Simulation summary

[HSE06] tetragonal MgZnSe₂ in P-4m2, Nb_Zn defect, an ordered alloy: d_min(Nb–Se), q = 0 = 2.61 angstrom, Δr(Nb) from the lattice site, q = 0 = 0.11 angstrom